Simulation summary

PbS2 (space group P-3m1) / r2SCAN+rVV10 / volume: 24.3 Å^3/atom
MnSe (manganese monoselenide) (space group Cc) / DFT (r2SCAN) / density: 4.35 g/cc / energy relative to competing phases: 82 meV atom⁻¹ / cohesive energy: 3.74 eV/atom; vs measured: MnSe (Fm-3m): density 5.55 g/cm³ (288 K), cohesive energy 680 kJ/mol, or 3.52 eV per atom (heats of formation)